Bi$_{4}$Sc$_{5}$Se (space group No. 139), (001) facet, film thickness 14.6 Å by DFT (r2SCAN) → E$_{surf}$ 0.53 J/m2
HfTiGe2O8 (space group P2) by hybrid DFT (HSE06) → calculated largest gap near E$_{F}$ 4.327 eV, calculated energy separation between the highest filled and lowest empty states 4.327 eV
MgNi2Si2 (space group I4/mmm), (100) surface, 9.5 Å film by HSE12s (remark: doubtful: it includes the strain energy of another functional's geometry) → E$_{surf}$ 1.35 J/m2
CoFe$_{5}$Ni$_{4}$ (space group No. 123), (110) facet, film thickness 3.5 Å by r2SCAN+rVV10 → mean density of states in a window of roughly ±0.2 eV centred on E$_{F}$ 0.876 states/eV per atom, degree of spin polarisation around E$_{F}$ -72.45 %, maximum local spin moment 3.229 μB